Formula & Symmetry & Case & Theory & Result \\
\hline
diamond cubic Si & Fd-3m & Te on Si's site next to a vacancy of Si & HSE06 & E_b (Te_Si^{+2} + V_Si^{-1} ⇌ (Te_Si–V_Si)^{+1}, positive = bound) 2.54 eV; E_b (Te_Si^{+1} + V_Si^{-1} ⇌ (Te_Si–V_Si)^{0}, positive = bound) 2.77 eV \\
Sr3Mg2Cu2Sb4 & P-3m1 & (0001) surface, ending in Mg over Sb, from the bulk band edges & HSE06 & electron affinity 2.44 eV \\
La3Os2O10 & C2/m & (001) surface, ending in Os over 2 O, O, O, 2 La, O, O, 2 O, Os and O, from the bulk band edges & HSE06 & electron affinity 5.83 eV \\
Sr4Hf1.857Ti1.143O10 & I4/mmm & statistically disordered mixed crystal & r2SCAN & heat of mixing 0.8 meV atom⁻¹; interaction parameter Ω 0.020 eV per shared site; density 6.39 g/cm³; V/V_Vegard − 1 -0.3 % \\
hexagonal Zr-Pt compound Zr5Pt3(10-10) surface & P6_3/mcm & terminated by Zr over Zr and Pt & r2SCAN & work function φ 3.68 eV \\
monoclinic barium palladium oxide (Ba8PdO2) & C2/m & (001) surface, terminated by O over Ba & r²SCAN+rVV10 & work function φ 2.53 eV \\
Al7BN8 & Cm & Sn on Al's site, site 4b at 0.34 0.24 0.17 & DD-RSH-CAM & emission linewidth at 300 K for hole capture by the 0 charge state 0.79 eV \\
monoclinic ordered AgAlTe0.5Se1.5 & C2 & Se monovacancy, Wyckoff 4c, x = 0.25, y = 0.27, z = 0.71, in the chemical potential limit that most favors the defect & r²SCAN+rVV10 with HSE06 band edges & formation energy for E_F in the middle of the band gap 1.76 eV \\